DFT results

When ordered Sr₀.₇₅Ca₀.₂₅Se (space group Cmmm, orthorhombic) (-2.4% isotropic strain within the (001) plane) is calculated with r²SCANh, the calculated band gap is 3.04 eV.